DFT results

| formula | symmetry | system | theory | remark | result |
|---|---|---|---|---|---|
| Zn at the Σ3 (112)[1-10] symmetric tilt grain boundary (coherent twin) in bcc Mo | - | substituting for Mo, 1.37 solute atoms per nm² | r2SCAN | - | d_min(Zn-Mo) 2.69 Å; Bader charge of the Zn solute -0.20 e; dilation normal to the GB plane relative to the clean GB -0.02 Å |
| hydrogenated amorphous silicon (a-Si:H) containing 10% hydrogen (H12Si108 supercell) | - | one NH3 molecule | transition-state theory on rev-vdW-DF2 on r²SCAN+rVV10 geometries | not checked against measurements; a learned potential made the glass; may hold only below about 10^-5 Pa; for the intact gas, which may also react with the glass; uncertain by an order of magnitude or more; a real film may be far more permeable; in some cells the gas only turns or shifts at the saddle, or the barrier is only a lower bound for its path, or a lower path may be missing, or the top is approximate, as no saddle converged, or what the saddle joins is unconfirmed, or another electronic state may be lower | decadic logarithm of the gas permeability coefficient in mol/(m s Pa), low-concentration limit, 25 °C, median of 5 model cells -59.2 |
| surface reaction CHCHCHCH(a) → CHCHCCH(a) + H(a) on the Si termination of hexagonal MoSi2(10-11) | - | - | RPBE//rev-vdW-DF2 | not checked against measurements | reaction energy with each species adsorbed separately -0.29 eV |
| cyclo[CH(SiH3)CHCHCHCH] on Si-terminated C54 TiSi2(111) | - | - | rev-vdW-DF2 | some starts fell apart, so it may be short-lived | minimum Si-Si bond length between adsorbate and surface 2.85 Å; nearest-neighbour Si_ads–Ti_surf distance 2.92 Å; nearest-neighbour H_ads–Ti_surf distance 1.89 Å; longest silicon-hydrogen bond length in the adsorbate 1.61 Å; internal Si-C bond length of the adsorbate 1.94 Å; longest carbon-carbon bond length in the adsorbate 1.49 Å |
| O vacancy that has trapped two H in amorphous In–Ga oxide of composition In:Ga = 3:1 | - | n = 8 electron-trap sites, EF = E_CBM | HISS | a learned potential made the glass; not checked against measurements | proportion of sites with a stable charge of +2 100 % |
| amorphous SiO2 with 4.1 OH groups/nm² | - | Si atom (in a molecule with no bond to the surface; bonded to 2 H and 2 N) of intact adsorbed SiH2(NEt2)2, at a coverage of 0.69/nm² | r²SCAN ΔSCF on r²SCAN+rVV10 geometries | its lab check passed, but had no case like this; one small patch, and a learned potential made the glass; the surface is metastable, as it has a lower form | Si 2p3/2 XPS binding energy referred to the vacuum level of the surface before adsorption and calibrated to a single measured peak 106.30 eV; XPS chemical shift of Si 2p3/2 from the substrate component -2.55 eV; initial-state part of BE(Si 2p3/2) − BE(substrate Si 2p3/2) -2.03 eV; final-state (screening) contribution to the Si 2p3/2 binding energy shift from the substrate line -0.52 eV |
| Σ5 (310)[001] symmetric tilt coincidence-site-lattice boundary in CsCl-type NiAl with S occupying the Al site | - | one solute per 0.78 nm² of GB, occupying the most loosely packed Al site | r2SCAN | not checked against measurements | segregation energy relative to a substitutional site in bulk NiAl (negative = favorable segregation) -0.83 eV |
| Si3N4 (amorphous, surface F: 4.3 nm⁻², surface NH: 4.3 nm⁻²) | - | etch step (*N)SiF3 + FNO(g) → *N(NO) + SiF4(g) (FNO breaking the last Si-N back bond; once the site has reacted with 2 HF), reacting Si initially has nearest neighbors F at 1.57, 1.58 and 1.58 Å and N at 1.67 Å and loses its bond to the one at 1.67 Å, 1.16 nm² cell | r²SCAN+rVV10 | its edge-sharing tetrahedra may be unusually reactive; one patch of a glass that a learned potential made; one site of one small amorphous model; the surface is metastable, as it has a lower form | length of the new N-N bond in the product 1.37 Å |
| alpha-Al2O3 | R-3c | Hf on Al's site, charge +1, no free-carrier scattering, averaged over directions | r²SCAN + T-matrix and Boltzmann transport | this method missed its lab check on dopants that give free carriers; the defect's scattering is probably a little low; may not be converged in the phonon mesh | lattice thermal conductivity κL (300 K, 1e17 defects/cm³) 39.5 W m-1 K-1; 300 K lattice thermal conductivity at a defect density of 1E18 cm-3 39.0 W m-1 K-1; κ_lat(300 K) at a defect concentration of 1×10¹⁹ cm⁻³ 36.3 W m-1 K-1; lattice thermal conductivity κL (300 K, 1e20 defects/cm³) 26.6 W m-1 K-1; κph (T = 300 K, n_def = 1 × 10²¹ cm⁻³) 11.2 W m-1 K-1 |
| SiF4 adsorbate on 4H-SiC(0001) with a complete Si–H termination layer | - | undissociated, 1.02 molecules/nm² | r²SCAN+rVV10 | - | net atoms-in-molecules (Bader) charge on the adsorbate -0.03 e; VL shift upon adsorption 0.03 eV |
| the gas-phase dissociative electron attachment e⁻ + Ir(acac)(CO) → Ir(CO) + acac⁻ | - | acac: acetylacetonato | r²SCAN-D4//ωB97X-D3(BJ) | not checked against measurements | 0 K thermochemical limit for the reaction 1.02 eV |
| W(N(CH3)2) adsorbed on Si-terminated tetragonal WSi2(112) | - | - | rev-vdW-DF2 | this method missed its lab check | formation energy ΔEf with respect to solid tungsten and gaseous CH4, NH3 and H2 1.39 eV |
| nitrogen vacancy (V_N) in the vicinity of the Al2O3/Al0.25Ga0.75N(0001) interface | - | 6.1 Å into the Al0.25Ga0.75N from interface 2 (N-face (000-1) Al0.25Ga0.75N against Al2O3), site bonded to 1 Al + 3 Ga | HISS | one site in one model; the same calculation in HSE06 missed its lab check | effective U for charge state +2 -0.04 eV; effective U for charge state +1 2.87 eV; effective U for charge state 0 0.23 eV |
| gas-phase reaction [SnEt2]2 → 2 SnEt2 | - | - | ωB97M(2)//PBE0-D3(BJ) | - | enthalpy change of dissociation at 298 K 130.1 kJ/mol |
| wurtzite GaN with In on 8.33% of the cation sites | - | (0001) film at -1% biaxial strain, one quasi-random Ga44In4N48 cell | PBEsol | the same calculation in r2SCAN+rVV10 missed its lab check | ε∞,⊥ 5.96; ε∞ (E ∥ c) 6.24 |
| clean Ir(111) surface | - | etch step HCl(g) → Cl (on 1 Ir) + H (on 1 Ir) (HCl breaking its H-Cl bond), A = 1.02 nm² per surface cell | r²SCAN+rVV10 | - | Cl-H separation at the saddle point (bond broken in the reaction) 1.37 Å; lower bound on the imaginary frequency of the transition state 185 cm^-1 |
| Ta((CH3)3CN)(CH3NCH2)(N(CH3)2)2 adsorbed on N-terminated ε-TaN(10-11) | - | - | rev-vdW-DF2 | - | nearest-neighbour Ta_ads–N_surf distance 2.05 Å; minimum Ta-Ta bond length between adsorbate and surface 3.26 Å; nearest-neighbour C_ads–Ta_surf distance 2.30 Å; nearest-neighbour N_ads–Ta_surf distance 2.17 Å; longest tantalum-nitrogen bond length in the adsorbate 2.42 Å; longest carbon-nitrogen bond length in the adsorbate 1.49 Å |
| amorphous In-Zn-O with In:Zn = 1:3 | - | O atom (of those within 4 Å) whose 1s level changes most at an O vacancy (charge +2) | LAK on r²SCAN geometries | such values missed their lab check; a learned potential made the glass; some sites include a lasting rearrangement of the glass | mean abs(C_Q) of ¹⁷O over 16 sites 2.78 MHz; smallest absolute ¹⁷O quadrupole coupling constant C_Q among 16 sites 2.01 MHz; maximum magnitude of the ¹⁷O quadrupolar coupling constant C_Q over 16 sites 4.58 MHz; ¹⁷O NQCC (C_Q) magnitude scatter (1σ, N = 16 sites) 0.75 MHz; average absolute ¹⁷O quadrupole coupling constant C_Q for the 4 sites where O is bonded to 2 In and 2 Zn 2.43 MHz; average absolute ¹⁷O quadrupole coupling constant C_Q for the 6 sites where O is bonded to 1 In and 3 Zn 2.47 MHz |
| TiAl3 intermetallic | I4/mmm | Na-on-Ti substitution | r2SCAN | - | partial charge on sodium from Bader analysis 0.74 e; local magnetic moment on Na 0.0 μB; V_rel 9.0 Å3; shortest Na-Al interatomic distance 2.75 Å |
| bare Ru(0001) | - | surface Ru atom (bonded to H and 9 Ru; level with the adsorbate-free surface's top heavy atom; one of 4 alike) beside reacted SiH3 (split into SiH (on Ru) and 2 × H (on Ru)), coverage 0.99 per nm² | r²SCAN ΔSCF on r²SCAN+rVV10 geometries | its lab check passed, but had no case like this; other products may be lower | binding energy Eb of the ruthenium 3d5/2 level with respect to the Fermi energy after calibration to one experimental line 279.67 eV; XPS chemical shift of Ru 3d5/2 from the substrate component -0.33 eV; initial-state part of BE(Ru 3d5/2) − BE(substrate Ru 3d5/2) -0.26 eV; final-state (screening) contribution to the Ru 3d5/2 binding energy shift from the substrate line -0.07 eV |
| dissociative electron ionisation of an isolated CFI3 molecule giving neutral CFI2, I⁺ and 2 outgoing electrons | - | - | PBE0-D3(BJ)//ωB97X-D3(BJ) | - | 0 K thermochemical limit for the reaction 12.10 eV |
| gaseous SnHBr⁺ | - | doublet, cation of: bromohydridotin | ωB97X-D3(BJ) | - | interatomic distance d(Sn-H) 1.742 Å; interatomic distance d(Sn-Br) 2.377 Å; θ_Br-Sn-H 116 deg |
| isolated neutral K–Hf atom pair | - | lowest-lying state found, measured from the free-atom dissociation limit | scalar-relativistic Hartree-Fock | not checked against measurements; lacks spin-orbit coupling, which matters here | interaction potential at an internuclear distance of 1 Å 151.3 eV; interaction potential at an internuclear distance of 1.1 Å 102.0 eV; interaction potential at an internuclear distance of 1.2 Å 70.00 eV; interaction potential at an internuclear distance of 1.3 Å 49.21 eV; interaction potential at an internuclear distance of 1.4 Å 35.13 eV; interaction potential at an internuclear distance of 1.5 Å 25.18 eV |
| the gas-phase reaction AlH(CH3)F → Al(CH3) + HF | - | - | PBE0-D3(BJ) | the same calculation in ωB97M-V missed its lab check on main-group barriers | activation enthalpy at 298 K (one step) 312.7 kJ/mol; S(TS) − S(reactants) at 298 K and 1 bar, single step 1 J/(mol K) |